First-principles data

## InSc2S4 [Fd-3m, #227]
DFT (r2SCAN) results
phonon-limited resistivity at 300 K along the best direction in r2SCAN, with any correction for spin-orbit coupling: 139.35 μΩ cm

## VTiP [Pnma, #62]
DFT (r2SCAN) results
phonon-limited resistivity at 300 K along the best direction in r2SCAN, with any correction for spin-orbit coupling: 30.33 μΩ cm

## ZnYGe [P63/mmc, #194]
DFT (r2SCAN) results
phonon-limited resistivity at 300 K along the best direction in r2SCAN, with any correction for spin-orbit coupling: 25.04 μΩ cm

## B2 RhSc [Pm-3m, #221]
DFT (r2SCAN) results
phonon-limited resistivity at 300 K along the best direction in r2SCAN, with any correction for spin-orbit coupling: 3.64 μΩ cm

## Ba3Nb2S7 [I4/mmm]
DFT (r2SCAN) results
phonon-limited resistivity at 300 K along the best direction in r2SCAN, with any correction for spin-orbit coupling: 37.86 μΩ cm

## Ga2MgY2 [P4/mbm, #127]
DFT (r2SCAN) results
phonon-limited resistivity at 300 K along the best direction in r2SCAN, with any correction for spin-orbit coupling: 34.49 μΩ cm

## ZnNi2B [C2/m, #12]
DFT (r2SCAN) results
phonon-limited resistivity at 300 K along the best direction in r2SCAN, with any correction for spin-orbit coupling: 10.55 μΩ cm

## cubic dititanium carbide
DFT (r2SCAN) results
phonon-limited resistivity at 300 K along the best direction in r2SCAN, with any correction for spin-orbit coupling: 27.22 μΩ cm

## Sc5GeS5 [C2/m, #12]
DFT (r2SCAN) results
phonon-limited resistivity at 300 K along the best direction in r2SCAN, with any correction for spin-orbit coupling: 23.54 μΩ cm

## Ba2Pd6As5 [I4/mmm]
DFT (r2SCAN) results
phonon-limited resistivity at 300 K along the best direction in r2SCAN, with any correction for spin-orbit coupling: 54.47 μΩ cm

## Y3Ni2Ga7 [Cmmm]
DFT (r2SCAN) results
phonon-limited resistivity at 300 K along the best direction in r2SCAN, with any correction for spin-orbit coupling: 23.79 μΩ cm

## Nb2ZrC2 [R-3m, #166], spin-orbit: if heavy
DFT (r2SCAN) results
phonon-limited resistivity at 300 K along the best direction in r2SCAN, with any correction for spin-orbit coupling: 16.98 μΩ cm
ratio of the highest to the lowest resistivity by direction in r2SCAN, with any correction for spin-orbit coupling: 1.24
phonon-limited resistivity at 77 K by Ziman's formula in r2SCAN, with any correction for spin-orbit coupling: 1.54 μΩ cm
rise of the phonon-limited resistivity with temperature at 300 K: 0.459 % per K
Drude lifetime of the electrons at 300 K in r2SCAN, with any correction for spin-orbit coupling: 20.2 fs
plasma energy in r2SCAN, with any correction for spin-orbit coupling: 3.65 eV